First-principles data

With PET-OMAD-S (machine-learned potential), we obtain for In2GaAs2Sb in Cm an enthalpy of formation of -0.16 eV/atom.
With rSCAN, we obtain for GaB2NAs2 in P3m1 an enthalpy of formation of -0.27 eV/atom.
Calculations on Pb2OFBr in Cmme with DFT (PBEsol) yield an enthalpy of formation of -1.55 eV/atom.
Calculations on Cs2ThI2Br4 in C2/m with DFT (PBEsol) yield an enthalpy of formation of -1.86 eV/atom.
With DFT (PBEsol), we obtain for strontium disulfide in I4/mcm an enthalpy of formation of -1.47 eV/atom.
Calculations on Hg5SSe4 in I-4m2 with PET-MAD-S 1.6 (machine-learned potential) yield an enthalpy of formation of -0.25 eV/atom.
With LAK, we obtain for CaHfSb2 in R3m (remark: doubtful: it includes the strain energy of another functional's geometry) an enthalpy of formation of -0.67 eV/atom.
With DFT (r2SCAN), we obtain for Sc4In2C in I4/mmm an enthalpy of formation of -0.59 eV/atom.
With DFT (PBEsol), we obtain for HfTeCl2 in R3m an enthalpy of formation of -0.99 eV/atom.
Calculations on Ni4Sn5Ge3 in P-43m with DFT-LDA yield an enthalpy of formation of -0.07 eV/atom.
With r2SCAN+D3(BJ), we obtain for Mg2TiSnO6 in R3 an enthalpy of formation of -2.80 eV/atom.
Calculations on TiPtZnIn in F-43m with SCAN (remark: doubtful: it includes the strain energy of another functional's geometry) yield an enthalpy of formation of -0.55 eV/atom.
With DFT-LDA, we obtain for Zn2CuAl3 in P-3m1 an enthalpy of formation of 0.07 eV/atom.
Calculations on SiTeS in Ima2 with DFT-LDA yield an enthalpy of formation of -0.31 eV/atom.
Calculations on Ba2CuAgGe6 in Amm2 with SOGGA11 yield an enthalpy of formation of -0.47 eV/atom.
With r2SCAN+D3(BJ), we obtain for CuLa2N2 in I4/mmm an enthalpy of formation of -1.25 eV/atom.
Calculations on BaSr2Mg2O5 in C2/m with r2SCAN+D3(BJ)-ATM (remark: doubtful: it includes the strain energy of another functional's geometry) yield an enthalpy of formation of -2.74 eV/atom.
With MS2, we obtain for Mg5Sc3 in I4/mmm an enthalpy of formation of -0.03 eV/atom.
Calculations on LaScGa2 in P4/mmm with DFT-LDA (remark: doubtful: it includes the strain energy of another functional's geometry) yield an enthalpy of formation of -0.61 eV/atom.
Calculations on In4GaAs5 in I-4 with DFT (r2SCAN) yield an enthalpy of formation of -0.40 eV/atom.
With hybrid DFT (HSE06), we obtain for Nb2Ge in P4/nmm an enthalpy of formation of -0.49 eV/atom.
Calculations on CuPt4Al5 in P4/m with TPSS (remark: doubtful: it includes the strain energy of another functional's geometry) yield an enthalpy of formation of -0.80 eV/atom.
Calculations on VWRh6 in P4/mmm with PET-MAD-S 1.6 (machine-learned potential) yield an enthalpy of formation of -0.34 eV/atom.
Calculations on BaRhGeSi2 in I4mm with SCAN+rVV10 yield an enthalpy of formation of -0.62 eV/atom.